Computed values

Within r²SCAN+rVV10, hexagonal Zr10In3Sb3 (P-62m, no. 189) is found to have a density ρ of 7.50 g/cc, an E_hull (compound itself excluded from the hull) of 6 meV per atom, a cohesive energy Ec of 5.39 eV/atom and a DOS(EF) of 0.47 per eV per atom.

Within r²SCAN, tetragonal FePd2 (I4/mmm, no. 139) is found to have a density ρ of 10.50 g/cc, an E_hull (compound itself excluded from the hull) of -8 meV per atom, a cohesive energy Ec of 4.44 eV/atom and a DOS(EF) of 0.58 per eV per atom.

Ba4ZnSi3 (Amm2) was studied in r²SCAN, where its density ρ equals 4.42 g/cc, its E_hull (compound itself excluded from the hull) equals 42 meV per atom, its cohesive energy Ec equals 3.39 eV/atom and its DOS(EF) equals 0.42 per eV per atom.

Within r²SCAN, monoclinic Ni7Si3 (C2/m, no. 12) is found to have a density ρ of 7.76 g/cc, an E_hull (compound itself excluded from the hull) of 32 meV per atom, a cohesive energy Ec of 5.12 eV/atom and a DOS(EF) of 0.52 per eV per atom.